{"compound": "(100) tetragonal NaRbSe surface", "space_group": "P4/nmm", "system": "4.8 Å film", "method": "r2SCAN meta-GGA", "E_vac − E_VBM [eV]": 2.84}
{"compound": "(112̄0) trigonal O₆OsRuSr surface", "space_group": "P312", "system": "10.5 Å film", "method": "mBEEF", "remark": "doubtful", "E_vac − E_VBM [eV]": 5.19}
{"compound": "(112̄0) rhombohedral HfO₃Pb surface", "space_group": "R3̄", "system": "5.6 Å film", "method": "rev-vdW-DF2", "E_vac − E_VBM [eV]": 5.63}
{"compound": "(112̄0) hexagonal AuCaSb surface", "space_group": "P6₃mc", "system": "9.3 Å film", "method": "DFT (PBEsol)", "E_vac − E_VBM [eV]": 3.65}
{"compound": "rhombohedral CdCl₂", "space_group": "R3̄m", "system": "atomically thin sheet, 5 layers", "method": "vdW-DF-cx", "E_vac − E_VBM [eV]": 7.98}
{"compound": "(010) monoclinic Pb₄SSeTe₂ surface", "space_group": "Cm", "system": "4.4 Å film", "method": "HSE06 hybrid DFT", "E_vac − E_VBM [eV]": 4.97}
{"compound": "(010) orthorhombic Cl₃FK₂V surface", "space_group": "Immm", "system": "7.3 Å film", "method": "HSE12s", "remark": "not the ground state", "E_vac − E_VBM [eV]": 4.78}
{"compound": "CdPbAsP", "space_group": "Cc", "system": "(010) surface, 8.6 Å film", "method": "DFT (PBEsol)", "E_vac − E_VBM [eV]": 4.95}
{"compound": "(110) tetragonal BiNiO₄ surface", "space_group": "I4₁md", "system": "4.7 Å film", "method": "HSE06 hybrid DFT", "E_vac − E_VBM [eV]": 8.11}
{"compound": "(110) orthorhombic Al₄CO₄ surface", "space_group": "Cmc2₁", "system": "9.6 Å film", "method": "rSCAN", "E_vac − E_VBM [eV]": 4.21}
{"compound": "(112̄0) trigonal MnO₆PbTe surface", "space_group": "P312", "system": "7.7 Å film", "method": "HLE16", "remark": "not the ground state", "E_vac − E_VBM [eV]": 8.14}
{"compound": "(112̄0) rhombohedral SeZn surface", "space_group": "R3m", "system": "6.0 Å film", "method": "DFT (PBEsol)", "E_vac − E_VBM [eV]": 5.87, "measured": "SeZn (phase not stated): ionisation energy = 6.82 eV (photothreshold)"}